When Na2TlMoF6 (space group P21/c) is calculated with r2SCAN+U, the hole effective mass along the a axis is 2.9 m_e, the hole effective mass along the b axis is 3.5 m_e and the hole effective mass perpendicular to the ab plane is 44 m_e.